1. CoV [Pm-3m]: DFT-r2SCAN lattice parameter along the a axis 2.889 Å, crystal density 7.567 g/cm^3, mean NN distance 2.502 Å
2. HgZn4Se4Te [No. 160]: MACE-MPA-0+D3(BJ) (machine-learned potential) average volume per atom 25 A^3/atom
3. LaHfSbO6 [P312]: DFT-PBEsol n at 193 nm 2.661, extinction coefficient at 193 nm 0.709, n∞ (orientational average) 2.033, ne − no -0.136
4. YPdAu4 [No. 216]: DFT-HSE06 DOS within ~0.2 eV of EF 0.482 states/eV per atom
5. Hf4ZrMn5 [No. 123], spin-polarized, FM: DFT-PBEsol average volume per atom 15 A^3/atom
6. WSSe [P-6m2], P-6m2 order with 0% unlike pairs: PET-OMAD-S+D3(BJ) (machine-learned potential) ΔE vs. P3m1 order 3.721 meV per atom
7. Ir3AgCu2 [No. 156]: r2SCAN+rVV10 (remark: doubtful: it includes the strain energy of another functional's geometry) E_f 0.2 eV atom⁻¹
8. Ge2S3Te, 2D slab, in-plane εxx = εyy = -0.8%: DFT-HSE06 calculated band gap 0.0 eV